Calculated properties

MnPt4CoNi3 (No. 44), (001) in-plane biaxial strain of +3% by MACE-MPA-0 (machine-learned potential) -> atomic volume 14.1 A^3/atom
HfZr4CN4 (R3m), +0.5% uniaxial strain along [1-100] by r2SCAN meta-GGA -> a-axis lattice constant 3.265 angstrom, cell parameter along the c axis 39.76 angstrom, crystal density 8.321 g/cm3, mean nearest-neighbour distance 2.276 angstrom, minimum first-shell coordination distance d_min of Zr 2.278 angstrom, first-shell Zr bond distance (max.) 2.382 angstrom
CdFe2O4 (Imma) by r2SCAN meta-GGA -> formation enthalpy -1.48 eV atom⁻¹ [measured: CdFe2O4 (Fd-3m): formation enthalpy = -1069.8 kJ/mol]
In6P4AsSb (No. 156) by rMS-RPBEl -> atomic volume 28.2 A^3/atom